Formula & Space group & measured & Theory & Remark & Enthalpy of formation [eV atom⁻¹] \\
\hline
Hg1 Pd10 Zn1 & C2/m & - & HSE06 & - & -0.25 \\
Ge1 Os1 & P2$_1$3 & - & r²SCAN & - & 0.12 \\
Mo1 N4 W1 Zn2 & P$\bar{6}$m2 & - & MACE-MPA-0 (machine-learned potential) & - & -0.15 \\
Ge1 S4 Si1 & I$\bar{4}$ & - & PET-MAD-S 1.6 (machine-learned potential) & - & -0.60 \\
Cd1 O1 S1 Zn1 & Cc & - & r2SCAN+D3(BJ) & - & -1.14 \\
Au1 In4 Pd1 & P4/mmm & - & HSE06 & - & -0.41 \\
I6 K2 Rb1 Y1 & R$\bar{3}$ & - & r²SCAN & - & -1.82 \\
BaNi2Si2 & C2/m & - & OFR2 & doubtful: it includes the strain energy of another functional's geometry & -0.59 \\
Hf1 La1 Pd2 & P4/mmm & - & rev-vdW-DF2 & doubtful: it includes the strain energy of another functional's geometry & -0.73 \\
stannite-type copper zinc tin selenide & - & Cu2ZnSnSe4 (I-4): formation enthalpy = -391.91 kJ/mol (298 K, calorimetry from elements) & GGA-PBEsol & - & -0.37 \\
BeMg3Te4 & Cm & - & r²SCAN & - & -0.87 \\
Hf2CrMn2Fe & C2/m & - & MACE-MPA-0 (machine-learned potential) & - & -0.28 \\
Ba2 Ca1 O6 Se1 & Fm$\bar{3}$m & - & GGA-PBEsol & - & -2.32 \\
Ge2 S1 Se1 Sn1 Te1 & Cm & - & MACE-MPA-0 (machine-learned potential) & - & -0.24 \\
Mg2KGaS4 & I-42m & - & HSE06 & - & -1.27 \\
In2 S1 Si1 & R$\bar{3}$m & - & r2SCAN+SOC & - & -0.10 \\
K1 Rh1 Se2 & R3m & - & GGA-PBEsol & - & -0.73 \\
Br1 Mg1 O1 & C2/m & - & mBEEF & doubtful: it includes the strain energy of another functional's geometry & -1.71 \\
Cs1 Li1 Na1 P1 & R3m & - & LDA & - & -0.43 \\
As1 Ca5 P7 & Cm & - & r²SCAN & - & -1.07 \\
Sc3InO & Pm-3m & - & mBEEF & - & -1.58 \\
Au1 Sc3 Si2 Zn3 & P$\bar{6}$2m & - & LDA & - & -0.74 \\
NaLuP2O6 & R3 & - & r2SCAN+D3(BJ)-ATM & - & -2.47 \\
Cd6 S1 Te5 & C222 & - & r2SCAN-L & doubtful: it includes the strain energy of another functional's geometry & -0.56 \\
HfPt3S8 & P-3m1 & - & RPA@r2SCAN & - & -0.80 \\
Al1 Cu1 Pt2 & Fm$\bar{3}$m & - & optPBE-vdW & - & -0.66 \\
gold sesquioxide (Au$_2$O$_3$) & Fdd2 & formation enthalpy = -13 kJ/mol & r2SCAN+D4 & doubtful: it includes the strain energy of another functional's geometry & -0.16 \\
LuRbO2 & R-3m & - & N12 & - & -2.37 \\
In3 O8 Sc1 Zn2 & R$\bar{3}$m & - & GGA-PBEsol & - & -1.90 \\
As1 La2 Nb1 O8 & I$\bar{4}$m2 & - & GGA-PBEsol & - & -2.78 \\
La1 Mg1 Ni1 Si2 & I$\bar{4}$m2 & - & MACE-MPA-0 (machine-learned potential) & - & -0.58 \\
H2 Hf1 Te1 & R$\bar{3}$m & - & PET-OMAD-S+D3(BJ) (machine-learned potential) & - & -0.61 \\